When an O atom (bonded to 1 Ga and 2 Zn; 3.64 Å from the defect) at interstitial H (charge -1; as a hydroxyl; nearest metals Ga at 2.4 Å, In at 2.6 Å, In at 2.6 Å, Zn at 3.0 Å and Ga at 3.2 Å) in amorphous InGaZnO4 (cooled at 270 K/ps) is calculated with LAK on r²SCAN geometries (remark: such values missed their lab check; a learned potential made the glass; it may ionize in a larger cell; metals trap two of the electrons, and in HSE06 such forms are almost never as stable as charge +1; includes a lasting rearrangement of the glass), the ¹⁷O C_Q is -4.07 MHz.